Simulation summary

r2SCAN on HSE06 geometries gives a vacancy–S defect pair (V(Ga)–S(N)) in gallium nitride (GaN) (charge 0, spin 1, about C1 symmetry, nucleus: Ga with 4 N at 1.93 to 1.96 Å, 1.93 Å from the atom with the most spin, the higher in isotropic coupling's size of 2 such) a quadrupole coupling eQVzz/h of ⁶⁹Ga of 10.1 MHz and a net spin on the atom (in its Voronoi cell) of -0.008 electrons.